First-principles data

formula; symmetry; case; functional; result
MoWS3Te; No. 156; -1.5% biaxial strain parallel to (0001); DFT (LDA); "elastic strain energy 7.705 meV/atom; avg. in-plane stress (+ = tension) -4.307 GPa"
CdBa3F8; No. 6; under uniaxial strain of +1.2% in the [100] direction; DFT (PBEsol); "elastic strain energy 0.273 meV/atom; uniaxial tensile stress (negative in compression) 0.714 GPa"
Ta2Ni; No. 225; under uniaxial strain of -0.8% in the [001] direction; EAM (force field); "elastic strain energy -0.001 meV/atom; uniaxial tensile stress (negative in compression) -0.017 GPa"
ScLaB2O6; No. 148; +1.5% [11-20] uniaxial strain, lateral dimensions fixed; MACE-MPA-0 (machine-learned potential); "elastic strain energy 1.969 meV/atom; uniaxial tensile stress (negative in compression) 3.486 GPa"